[EAM (force field)] hcp Pd (space group P63/mmc): minimum optical phonon frequency ω_min at the Γ point (imaginary modes negative) = 80.29 cm⁻¹